First-principles data

| compound | symmetry | case | theory | result |
|---|---|---|---|---|
| GeSi5N8 | Pm | -4.5% biaxial strain in the (001) plane, other dimensions held | HSE06@PBE | calculated Eg (direct) 6.107 eV |
| Ti₃Se₄ | C2/m | - | PBEsol | avg. 1NN shell distance (Ti site) 2.657 angstrom |